DFT results

Q: What does GGA-PBE give for a 2D slab of ordered Sn₀.₇₅Ge₀.₂₅S₂ (+3% uniaxial strain along the shortest lattice vector, other dimensions fixed)?
A: The energy relative to the unstrained cell is 7.134 meV/atom and the uniaxial stress, positive in tension is 1.877 N/m.

Task: estimate the DFT-LDA result for SnGeTe2 (R-3m) (+3.6% biaxial strain in the (0001) plane).
Answer: energy relative to the unstrained cell 18.68 meV/atom and mean in-plane stress, positive in tension 2.747 GPa

Q: What does r²SCAN give for naumannite (silver selenide) (+1.5% equibiaxial strain in (001), other strain components zero)?
A: The energy relative to the unstrained cell is 3.973 meV/atom and the mean in-plane stress, positive in tension is 2.071 GPa.

Task: estimate the GGA-PBEsol result for In2AlAs2Sb (P3m1) (-2.4% biaxial strain in the (0001) plane, other dimensions held).
Answer: energy relative to the unstrained cell 13.96 meV/atom and mean in-plane stress, positive in tension -3.442 GPa

Task: estimate the GGA-PBEsol result for Pb₃Zr₂TiO₉ (Pm) (+2% isotropic strain within the (001) plane).
Answer: energy relative to the unstrained cell 5.371 meV/atom and mean in-plane stress, positive in tension 3.197 GPa

Task: estimate the GGA-PBEsol result for PbSnS₂ (Cm) (-4.5% equibiaxial strain in (010), other strain components zero).
Answer: energy relative to the unstrained cell 49.55 meV/atom and mean in-plane stress, positive in tension -7.790 GPa

Q: What does GGA-PBE give for RhCo3Si4 (R3) (+0.8% biaxial strain in the (0001) plane)?
A: The energy relative to the unstrained cell is 1.589 meV/atom and the mean in-plane stress, positive in tension is 2.902 GPa.

Q: What does EAM (force field) give for ZrW₂Mo (P2/m) (+1.5% [001]/[010] shear strain)?
A: The energy relative to the unstrained cell is 1.313 meV/atom and the shear stress is 1.650 GPa.